Relaxed structures from a DFT study of H2O adsorbed on Rh(111) precovered with 1.3 hfac per nm²

They can include metastable forms and reference structures, such as a clean host or a free molecule. Learned potentials proposed many of the starting structures, and made any amorphous part.

A slab (C10F12H4O5Rh100), relaxed in rev-vdW-DF2 with the first 50 atoms held:
131
Lattice="13.4753 0 0 -6.7377 11.67 0 0 0 25" pbc="T T F"
Rh 0 1.556 6
Rh 2.695 1.556 6
Rh 5.39 1.556 6
Rh 8.085 1.556 6
Rh 10.78 1.556 6
Rh -1.347 3.89 6
Rh 1.348 3.89 6
Rh 4.043 3.89 6
Rh 6.738 3.89 6
Rh 9.433 3.89 6
Rh -2.695 6.224 6
Rh 0 6.224 6
Rh 2.695 6.224 6
Rh 5.39 6.224 6
Rh 8.085 6.224 6
Rh -4.043 8.558 6
Rh -1.347 8.558 6
Rh 1.348 8.558 6
Rh 4.043 8.558 6
Rh 6.738 8.558 6
Rh -5.39 10.892 6
Rh -2.695 10.892 6
Rh 0 10.892 6
Rh 2.695 10.892 6
Rh 5.39 10.892 6
Rh 1.348 0.778 8.2
Rh 4.043 0.778 8.2
Rh 6.738 0.778 8.2
Rh 9.433 0.778 8.2
Rh 12.128 0.778 8.2
Rh 0 3.112 8.2
Rh 2.695 3.112 8.2
Rh 5.39 3.112 8.2
Rh 8.085 3.112 8.2
Rh 10.78 3.112 8.2
Rh -1.347 5.446 8.2
Rh 1.348 5.446 8.2
Rh 4.043 5.446 8.2
Rh 6.738 5.446 8.2
Rh 9.433 5.446 8.2
Rh -2.695 7.78 8.2
Rh 0 7.78 8.2
Rh 2.695 7.78 8.2
Rh 5.39 7.78 8.2
Rh 8.085 7.78 8.2
Rh -4.043 10.114 8.2
Rh -1.347 10.114 8.2
Rh 1.348 10.114 8.2
Rh 4.043 10.114 8.2
Rh 6.738 10.114 8.2
Rh -2.697 4.674 10.339
Rh 9.425 7.006 10.349
Rh 4.035 11.664 10.348
Rh 8.085 0.004 10.365
Rh 1.345 2.332 10.351
Rh 4.06 2.327 10.357
Rh 6.751 2.345 10.428
Rh 12.1 2.318 10.392
Rh 9.428 2.352 10.379
Rh -0.002 4.678 10.37
Rh 2.7 4.669 10.351
Rh 5.401 4.661 10.371
Rh 8.076 4.672 10.36
Rh -1.366 6.988 10.412
Rh 1.339 7.013 10.393
Rh 4.051 6.991 10.383
Rh 6.719 6.989 10.37
Rh -2.69 9.335 10.353
Rh -0.002 9.338 10.372
Rh 2.677 9.321 10.369
Rh 5.384 9.331 10.355
Rh 8.081 9.332 10.353
Rh -4.031 11.668 10.353
Rh -1.315 11.66 10.396
Rh 6.734 11.668 10.354
Rh 0.003 1.546 12.522
Rh 2.688 1.546 12.518
Rh 5.384 1.549 12.534
Rh 8.096 1.618 12.547
Rh -1.309 3.872 12.506
Rh 1.356 3.872 12.512
Rh 4.016 3.864 12.513
Rh 9.497 3.903 12.518
Rh 2.699 6.209 12.508
Rh -4.045 8.596 12.516
Rh -1.391 8.563 12.511
Rh 4.055 8.568 12.516
Rh 6.743 8.578 12.521
Rh -5.381 10.899 12.523
Rh -2.702 10.903 12.531
Rh 2.742 10.867 12.546
Rh 5.422 10.889 12.519
Rh 10.777 1.546 12.596
Rh -2.715 6.21 12.591
Rh 0.004 6.201 12.598
Rh 5.384 6.236 12.591
Rh 8.083 6.283 12.55
Rh 1.358 8.563 12.57
Rh 6.735 3.911 12.744
Rh 0.015 10.892 12.772
O 9.363 1.275 14.257
O 9.81 5.128 14.257
C 8.515 5.62 14.464
C 2.424 11.577 14.465
O 5.459 5.786 14.572
O 1.006 8.837 14.603
C 7.545 4.494 14.657
C 0.969 11.294 14.672
C 6.121 4.657 14.759
O 0.076 6.341 14.776
C 0.366 9.998 14.77
H 0.357 7.294 14.929
H 7.974 3.606 15.14
H -0.827 6.255 15.14
H 7.161 0.44 15.16
F 4.063 3.575 15.346
F -3.929 7.561 15.418
F -1.59 8.79 15.427
F 4.641 11.506 15.381
C 8.539 6.666 15.591
C 3.366 11.08 15.575
F 5.902 2.44 15.7
C 5.37 3.691 15.688
F 7.394 7.359 15.706
F 3.395 9.738 15.682
C -0.83 9.882 15.72
F -1.638 10.961 15.709
F 8.765 6.049 16.784
F 2.963 11.577 16.775
F 5.413 4.158 16.954
F -0.383 9.715 16.988

A slab (C10F12H4O5Rh100), relaxed in rev-vdW-DF2 with the first 50 atoms held:
131
Lattice="13.4753 0 0 -6.7377 11.67 0 0 0 25" pbc="T T F"
Rh 0 1.556 6
Rh 2.695 1.556 6
Rh 5.39 1.556 6
Rh 8.085 1.556 6
Rh 10.78 1.556 6
Rh -1.347 3.89 6
Rh 1.348 3.89 6
Rh 4.043 3.89 6
Rh 6.738 3.89 6
Rh 9.433 3.89 6
Rh -2.695 6.224 6
Rh 0 6.224 6
Rh 2.695 6.224 6
Rh 5.39 6.224 6
Rh 8.085 6.224 6
Rh -4.043 8.558 6
Rh -1.347 8.558 6
Rh 1.348 8.558 6
Rh 4.043 8.558 6
Rh 6.738 8.558 6
Rh -5.39 10.892 6
Rh -2.695 10.892 6
Rh 0 10.892 6
Rh 2.695 10.892 6
Rh 5.39 10.892 6
Rh 1.348 0.778 8.2
Rh 4.043 0.778 8.2
Rh 6.738 0.778 8.2
Rh 9.433 0.778 8.2
Rh 12.128 0.778 8.2
Rh 0 3.112 8.2
Rh 2.695 3.112 8.2
Rh 5.39 3.112 8.2
Rh 8.085 3.112 8.2
Rh 10.78 3.112 8.2
Rh -1.347 5.446 8.2
Rh 1.348 5.446 8.2
Rh 4.043 5.446 8.2
Rh 6.738 5.446 8.2
Rh 9.433 5.446 8.2
Rh -2.695 7.78 8.2
Rh 0 7.78 8.2
Rh 2.695 7.78 8.2
Rh 5.39 7.78 8.2
Rh 8.085 7.78 8.2
Rh -4.043 10.114 8.2
Rh -1.347 10.114 8.2
Rh 1.348 10.114 8.2
Rh 4.043 10.114 8.2
Rh 6.738 10.114 8.2
Rh 1.342 2.33 10.347
Rh 1.344 7.007 10.342
Rh 4.042 7 10.346
Rh 8.09 0.001 10.356
Rh 10.778 0.002 10.374
Rh -1.348 2.339 10.367
Rh 4.041 2.334 10.354
Rh 6.752 2.332 10.354
Rh 9.468 2.322 10.4
Rh 2.667 4.65 10.395
Rh -2.682 4.68 10.429
Rh -0.006 4.686 10.383
Rh 5.391 4.666 10.351
Rh 8.103 4.663 10.356
Rh -4.034 6.996 10.37
Rh -1.358 7.005 10.361
Rh 6.742 7.016 10.376
Rh -2.715 9.324 10.368
Rh -0.009 9.339 10.351
Rh 2.669 9.325 10.397
Rh 5.388 9.346 10.386
Rh 8.087 9.326 10.395
Rh -4.049 11.666 10.35
Rh -1.349 11.666 10.351
Rh 6.721 11.658 10.363
Rh 0.054 1.538 12.547
Rh 2.732 1.557 12.517
Rh 5.403 1.563 12.522
Rh 8.085 1.564 12.534
Rh 4.047 3.883 12.523
Rh 6.732 3.875 12.519
Rh 9.431 3.88 12.536
Rh 0.06 6.241 12.52
Rh 2.738 6.216 12.513
Rh 5.388 6.207 12.516
Rh 8.06 6.183 12.506
Rh 4.036 8.534 12.514
Rh -1.353 8.619 12.548
Rh -5.364 10.921 12.504
Rh -2.685 10.915 12.518
Rh 0.002 10.929 12.518
Rh 2.661 10.879 12.525
Rh 5.396 10.891 12.548
Rh 1.343 3.885 12.595
Rh -1.34 3.951 12.552
Rh 1.343 8.544 12.6
Rh 6.726 8.547 12.586
Rh -4.037 8.573 12.572
Rh 10.807 1.54 12.787
Rh -2.707 6.25 12.76
O -0.089 3.612 14.263
O 0.357 7.463 14.252
C -0.26 2.242 14.47
C -0.931 7.967 14.466
O -4.001 8.137 14.594
O 5.201 11.138 14.569
C 11.769 1.914 14.689
C -1.907 6.848 14.67
C 11.241 0.584 14.77
C -3.331 6.996 14.766
O 6.784 8.694 14.756
H 7.743 8.589 14.992
H 6.471 9.581 15.042
H -1.476 5.96 15.15
H 11.199 2.696 15.203
F 2.592 10.936 15.328
F 1.959 2.245 15.386
F 8.095 5.902 15.354
F 0.09 9.935 15.383
C 0.701 1.777 15.579
C -0.893 9.023 15.584
F 0.785 0.43 15.687
C 10.04 0.362 15.695
F 9.192 1.415 15.735
F 9.944 4.779 15.707
C 9.406 6.022 15.693
F -2.053 9.697 15.713
F 0.281 2.249 16.781
F -0.638 8.421 16.775
F 10.482 0.145 16.956
F 9.443 6.494 16.961

A slab (C10F12H4O5Rh100), relaxed in rev-vdW-DF2 with the first 50 atoms held:
131
Lattice="13.4753 0 0 -6.7377 11.67 0 0 0 25" pbc="T T F"
Rh 0 1.556 6
Rh 2.695 1.556 6
Rh 5.39 1.556 6
Rh 8.085 1.556 6
Rh 10.78 1.556 6
Rh -1.347 3.89 6
Rh 1.348 3.89 6
Rh 4.043 3.89 6
Rh 6.738 3.89 6
Rh 9.433 3.89 6
Rh -2.695 6.224 6
Rh 0 6.224 6
Rh 2.695 6.224 6
Rh 5.39 6.224 6
Rh 8.085 6.224 6
Rh -4.043 8.558 6
Rh -1.347 8.558 6
Rh 1.348 8.558 6
Rh 4.043 8.558 6
Rh 6.738 8.558 6
Rh -5.39 10.892 6
Rh -2.695 10.892 6
Rh 0 10.892 6
Rh 2.695 10.892 6
Rh 5.39 10.892 6
Rh 1.348 0.778 8.2
Rh 4.043 0.778 8.2
Rh 6.738 0.778 8.2
Rh 9.433 0.778 8.2
Rh 12.128 0.778 8.2
Rh 0 3.112 8.2
Rh 2.695 3.112 8.2
Rh 5.39 3.112 8.2
Rh 8.085 3.112 8.2
Rh 10.78 3.112 8.2
Rh -1.347 5.446 8.2
Rh 1.348 5.446 8.2
Rh 4.043 5.446 8.2
Rh 6.738 5.446 8.2
Rh 9.433 5.446 8.2
Rh -2.695 7.78 8.2
Rh 0 7.78 8.2
Rh 2.695 7.78 8.2
Rh 5.39 7.78 8.2
Rh 8.085 7.78 8.2
Rh -4.043 10.114 8.2
Rh -1.347 10.114 8.2
Rh 1.348 10.114 8.2
Rh 4.043 10.114 8.2
Rh 6.738 10.114 8.2
Rh 1.344 2.328 10.346
Rh 6.735 2.337 10.349
Rh -0.007 4.667 10.348
Rh 2.696 4.673 10.346
Rh 5.393 4.674 10.35
Rh -1.352 6.997 10.349
Rh -2.703 9.33 10.348
Rh 5.384 0 10.351
Rh 8.094 -0.001 10.351
Rh 4.012 2.322 10.394
Rh 9.444 2.338 10.39
Rh 12.133 2.312 10.409
Rh 8.084 4.675 10.364
Rh 10.764 4.656 10.361
Rh 1.345 7.009 10.352
Rh 4.056 7.011 10.356
Rh 6.764 7 10.425
Rh 9.429 6.996 10.364
Rh -0.03 9.323 10.394
Rh 2.698 9.341 10.353
Rh 5.402 9.339 10.377
Rh 8.079 9.31 10.399
Rh -4.049 11.662 10.354
Rh 4.068 11.663 10.424
Rh 6.736 11.659 10.365
Rh 8.054 1.538 12.51
Rh 0.013 1.642 12.547
Rh 5.383 1.566 12.52
Rh -1.328 3.925 12.507
Rh 4.037 3.912 12.52
Rh 6.701 3.878 12.512
Rh 9.424 3.899 12.538
Rh 1.361 3.951 12.508
Rh -2.648 6.211 12.547
Rh 0.028 6.236 12.513
Rh 2.704 6.239 12.519
Rh 5.371 6.214 12.528
Rh -4.022 8.625 12.538
Rh 1.335 8.567 12.522
Rh 4.006 8.552 12.518
Rh -5.357 10.899 12.55
Rh -2.662 10.94 12.509
Rh 0.008 10.91 12.526
Rh 2.673 10.889 12.529
Rh 2.673 1.587 12.597
Rh 10.775 1.566 12.605
Rh -1.363 8.574 12.601
Rh 6.745 8.56 12.572
Rh 8.104 6.204 12.767
Rh 5.403 10.892 12.775
O 1.246 1.303 14.247
O -2.787 8.283 14.25
C -2.983 6.918 14.469
C -5.68 11.605 14.473
O 9.201 4.164 14.559
O 6.489 8.852 14.564
C 9.038 6.608 14.675
C 6.342 11.296 14.682
O 10.623 1.857 14.816
C 8.496 5.283 14.751
C 5.801 9.968 14.761
H 10.111 2.692 14.98
H 12.519 0.427 15.177
H 10.094 1.128 15.194
H 8.456 7.408 15.151
F 6.591 3.946 15.314
F -3.436 11.445 15.326
F -0.769 6.902 15.395
F 3.896 8.638 15.353
C -2.032 6.444 15.583
C -4.736 11.163 15.606
F -1.961 5.098 15.689
C 7.292 5.057 15.673
F 6.435 6.096 15.702
C 4.612 9.732 15.703
F 3.739 10.783 15.757
F -4.82 9.849 15.883
F 1.69 0.167 16.744
F -2.454 6.92 16.782
F 7.733 4.848 16.938
F 5.063 9.534 16.959

A slab (C10F12H4O5Rh100), relaxed in rev-vdW-DF2 with the first 50 atoms held:
131
Lattice="13.4753 0 0 -6.7377 11.67 0 0 0 25" pbc="T T F"
Rh 0 1.556 6
Rh 2.695 1.556 6
Rh 5.39 1.556 6
Rh 8.085 1.556 6
Rh 10.78 1.556 6
Rh -1.347 3.89 6
Rh 1.348 3.89 6
Rh 4.043 3.89 6
Rh 6.738 3.89 6
Rh 9.433 3.89 6
Rh -2.695 6.224 6
Rh 0 6.224 6
Rh 2.695 6.224 6
Rh 5.39 6.224 6
Rh 8.085 6.224 6
Rh -4.043 8.558 6
Rh -1.347 8.558 6
Rh 1.348 8.558 6
Rh 4.043 8.558 6
Rh 6.738 8.558 6
Rh -5.39 10.892 6
Rh -2.695 10.892 6
Rh 0 10.892 6
Rh 2.695 10.892 6
Rh 5.39 10.892 6
Rh 1.348 0.778 8.2
Rh 4.043 0.778 8.2
Rh 6.738 0.778 8.2
Rh 9.433 0.778 8.2
Rh 12.128 0.778 8.2
Rh 0 3.112 8.2
Rh 2.695 3.112 8.2
Rh 5.39 3.112 8.2
Rh 8.085 3.112 8.2
Rh 10.78 3.112 8.2
Rh -1.347 5.446 8.2
Rh 1.348 5.446 8.2
Rh 4.043 5.446 8.2
Rh 6.738 5.446 8.2
Rh 9.433 5.446 8.2
Rh -2.695 7.78 8.2
Rh 0 7.78 8.2
Rh 2.695 7.78 8.2
Rh 5.39 7.78 8.2
Rh 8.085 7.78 8.2
Rh -4.043 10.114 8.2
Rh -1.347 10.114 8.2
Rh 1.348 10.114 8.2
Rh 4.043 10.114 8.2
Rh 6.738 10.114 8.2
Rh 1.348 2.33 10.345
Rh 2.695 4.673 10.346
Rh 5.396 4.67 10.348
Rh -2.703 9.33 10.348
Rh 5.386 0.001 10.351
Rh 8.092 0.011 10.377
Rh -1.334 2.317 10.386
Rh 4.014 2.322 10.392
Rh 6.746 2.331 10.372
Rh 9.439 2.339 10.396
Rh -0.006 4.669 10.35
Rh 8.087 4.673 10.368
Rh 10.763 4.655 10.367
Rh -1.354 6.997 10.351
Rh 1.343 7.008 10.353
Rh 4.055 7.01 10.356
Rh 6.762 7.001 10.424
Rh 9.428 6.995 10.365
Rh -0.031 9.325 10.393
Rh 2.694 9.341 10.354
Rh 5.402 9.337 10.377
Rh 8.079 9.309 10.402
Rh -4.049 11.662 10.354
Rh 4.066 11.654 10.39
Rh 6.739 11.658 10.362
Rh 0.003 1.646 12.55
Rh 5.371 1.565 12.517
Rh 10.8 1.555 12.515
Rh -1.339 3.912 12.516
Rh 4.034 3.913 12.52
Rh 6.694 3.891 12.504
Rh 1.357 3.951 12.509
Rh 0.024 6.233 12.515
Rh 2.7 6.239 12.519
Rh 5.368 6.215 12.525
Rh -4.024 8.626 12.539
Rh 1.333 8.563 12.521
Rh 4.006 8.553 12.518
Rh -2.664 10.939 12.511
Rh 0.002 10.9 12.523
Rh 2.688 10.886 12.522
Rh 8.073 1.538 12.6
Rh 2.673 1.586 12.599
Rh 9.441 3.896 12.569
Rh -2.654 6.205 12.55
Rh -1.365 8.57 12.605
Rh 6.74 8.564 12.576
Rh -5.36 10.899 12.553
Rh 8.098 6.209 12.76
Rh 5.401 10.909 12.763
O 1.244 1.311 14.244
O -2.787 8.275 14.251
C -2.998 6.912 14.469
C -5.692 11.614 14.473
O 9.103 4.172 14.6
O 6.446 8.871 14.566
C 9.018 6.627 14.669
C 6.328 11.316 14.677
O 8.241 1.668 14.776
C 8.433 5.32 14.76
C 5.771 9.995 14.756
H 8.491 2.631 14.921
H 8.451 7.445 15.132
H 12.503 0.446 15.175
H 7.364 1.542 15.186
F 3.828 8.708 15.316
F -3.454 11.454 15.342
F 6.493 4.05 15.375
F -0.787 6.865 15.399
C -2.057 6.424 15.585
C -4.757 11.171 15.611
F -2.01 5.081 15.692
C 7.227 5.164 15.694
F 6.392 6.214 15.689
C 4.555 9.8 15.673
F 3.718 10.865 15.685
F -4.841 9.855 15.883
F 1.662 0.17 16.75
F -2.474 6.912 16.783
F 4.977 9.598 16.942
F 7.664 4.98 16.963

A slab (C10F12H2O4Rh100), relaxed in rev-vdW-DF2 with the first 50 atoms held:
128
Lattice="13.4753 0 0 -6.7377 11.67 0 0 0 25" pbc="T T F"
Rh 0 1.556 6
Rh 2.695 1.556 6
Rh 5.39 1.556 6
Rh 8.085 1.556 6
Rh 10.78 1.556 6
Rh -1.347 3.89 6
Rh 1.348 3.89 6
Rh 4.043 3.89 6
Rh 6.738 3.89 6
Rh 9.433 3.89 6
Rh -2.695 6.224 6
Rh 0 6.224 6
Rh 2.695 6.224 6
Rh 5.39 6.224 6
Rh 8.085 6.224 6
Rh -4.043 8.558 6
Rh -1.347 8.558 6
Rh 1.348 8.558 6
Rh 4.043 8.558 6
Rh 6.738 8.558 6
Rh -5.39 10.892 6
Rh -2.695 10.892 6
Rh 0 10.892 6
Rh 2.695 10.892 6
Rh 5.39 10.892 6
Rh 1.348 0.778 8.2
Rh 4.043 0.778 8.2
Rh 6.738 0.778 8.2
Rh 9.433 0.778 8.2
Rh 12.128 0.778 8.2
Rh 0 3.112 8.2
Rh 2.695 3.112 8.2
Rh 5.39 3.112 8.2
Rh 8.085 3.112 8.2
Rh 10.78 3.112 8.2
Rh -1.347 5.446 8.2
Rh 1.348 5.446 8.2
Rh 4.043 5.446 8.2
Rh 6.738 5.446 8.2
Rh 9.433 5.446 8.2
Rh -2.695 7.78 8.2
Rh 0 7.78 8.2
Rh 2.695 7.78 8.2
Rh 5.39 7.78 8.2
Rh 8.085 7.78 8.2
Rh -4.043 10.114 8.2
Rh -1.347 10.114 8.2
Rh 1.348 10.114 8.2
Rh 4.043 10.114 8.2
Rh 6.738 10.114 8.2
Rh 1.341 2.328 10.348
Rh 1.345 7.008 10.341
Rh 4.042 7.001 10.348
Rh 8.09 0.001 10.358
Rh 10.778 0.003 10.376
Rh -1.347 2.339 10.365
Rh 4.04 2.332 10.355
Rh 6.75 2.332 10.354
Rh 9.466 2.323 10.397
Rh 2.667 4.649 10.395
Rh -2.682 4.68 10.427
Rh -0.005 4.686 10.38
Rh 5.388 4.663 10.353
Rh 8.103 4.66 10.359
Rh -4.032 6.996 10.371
Rh -1.357 7.006 10.359
Rh 6.744 7.002 10.352
Rh -5.38 9.326 10.385
Rh -2.715 9.323 10.37
Rh -0.009 9.339 10.351
Rh 2.668 9.327 10.399
Rh 5.385 9.352 10.38
Rh -4.05 11.666 10.357
Rh -1.351 11.665 10.354
Rh 6.719 11.657 10.37
Rh 0.049 1.534 12.546
Rh 2.728 1.554 12.521
Rh 5.401 1.563 12.524
Rh 8.081 1.567 12.533
Rh 4.046 3.884 12.523
Rh 6.731 3.88 12.52
Rh 9.428 3.882 12.534
Rh -1.337 3.953 12.546
Rh 0.065 6.24 12.517
Rh 2.742 6.218 12.512
Rh 5.394 6.217 12.517
Rh 8.055 6.2 12.514
Rh 4.051 8.537 12.522
Rh 6.727 8.541 12.515
Rh -1.35 8.616 12.547
Rh -5.378 10.901 12.518
Rh -2.69 10.911 12.521
Rh 0.001 10.928 12.519
Rh 2.663 10.879 12.527
Rh 1.344 3.882 12.595
Rh 1.344 8.545 12.6
Rh -4.05 8.57 12.59
Rh 5.399 10.88 12.579
Rh -2.699 6.245 12.741
Rh 10.8 1.557 12.759
O 0.365 7.459 14.248
O -0.085 3.613 14.256
C -0.279 2.246 14.465
C -0.924 7.954 14.463
O -3.985 8.114 14.569
O 5.1 11.169 14.566
C 11.743 1.947 14.671
C -1.896 6.83 14.659
C 11.184 0.629 14.766
C -3.319 6.99 14.761
H -1.465 5.942 15.141
H 11.185 2.745 15.173
F 8.1 5.899 15.334
F 2.504 11.034 15.329
F 1.941 2.199 15.374
F 0.081 9.929 15.378
C 0.672 1.757 15.573
C -0.896 9.011 15.582
F 0.718 0.417 15.678
C 9.97 0.45 15.688
F 9.142 1.522 15.696
F 9.941 4.767 15.688
C 9.406 6.016 15.683
F -2.06 9.675 15.71
F 0.266 2.249 16.773
F -0.635 8.41 16.771
F 10.392 0.25 16.956
F 9.444 6.476 16.951
